With r²SCAN, we obtain for N substituting for S (site 5 of 6) in Cd3HgZn2S6 (P3m1) (1 in 18) (remark: doubtful: the moment doesn't fit the electron count, so bands are partly filled on this k-mesh) a total spin moment ms of the cell of 0.552 μB and a maximum atom-resolved spin moment of 0.067 μB.
Calculations on a Ti dopant on an Ag site (Ti_{Ag}) in orthorhombic AgCNS (#58) (1 in 8) with TASK yield a total spin moment ms of the cell of 1 μB and a maximum atom-resolved spin moment of 1.348 μB.